DFT results

TiIrCoGe [I-4m2, no. 119], under uniaxial strain of -1% in the [001] direction / HSE06 / calculated electronic band gap: 0.00 eV
RbAuC2 [P4/mmm, no. 123] / PBEsol+D3(BJ) / heat of formation: 0.37 eV per atom
V2TaIr [P42/mmc, no. 131] / PET-MAD-S 1.6 (machine-learned potential) / lowest zone-center optical phonon frequency (negative if imaginary): 107.1 cm⁻¹
SrAg2GeP [I4mm] / r2SCAN / phonon contribution to the basal-plane electrical resistivity at 300 K: 15.32 μΩ cm / e-ph resistivity at 300 K (I ∥ c): 18.17 μΩ cm / EPC constant λ: 0.247 / electron mean free path at 300 K: 14.32 nm
TaW3Se7Te [P3m1, no. 156] / LDA (remark: doubtful: it includes the strain energy of another functional's geometry) / heat of formation: -0.57 eV per atom
MnO [P63mc], on the lattice of CdO / TPSS / magnetic moment: 2.50 μB per atom
MgAgZn [I4mm] / PBEsol / bulk modulus B0: 76 GPa
Ba2SH2 [I4/mmm, no. 139] / vdW-DF3-opt2 / calculated electronic band gap: 2.30 eV
rock-salt CaSe [Fm-3m, no. 225] / PBEsol / VRH shear modulus G: 34.65 GPa / VRH Young's modulus: 85.07 GPa / elastic modulus C11: 118.3 GPa / elastic modulus C12: 18.91 GPa / elastic modulus C44: 27.13 GPa / highest Γ-point phonon frequency of the simulation cell: 198.3 cm⁻¹
La2In3Ge [Pmm2, no. 25] / PBEsol / heat of formation: -0.56 eV per atom
ordered LaIn0.5Al0.5 [Fm-3m, no. 225] / PBEsol / lowest zone-center optical phonon frequency (negative if imaginary): 114.8 cm⁻¹
CaAg2Te2 [P-3m1, no. 164] / r2SCAN / heat of formation: -0.82 eV per atom